First-principles data

Formula  Case  Theory  Remark  200 °C forward rate constant, log10(k/s⁻¹)  300 °C forward rate constant, log10(k/s⁻¹)  400 °C forward rate constant, log10(k/s⁻¹)  log10(k_rev/s⁻¹) at 300 °C, per site at unit coverages
CH3OH* dissociation to CH3O* and H* on the PhEt-covered Ru(0001) surface (1.3 PhEt/nm²)  1.59 nm² cell, PhEt: ethylbenzene  harmonic transition-state theory on r2SCAN+rVV10//rev-vdW-DF2  the same calculation in rev-vdW-DF2 missed its lab check on clean surfaces' barriers  8.4  9.2  9.7  2.8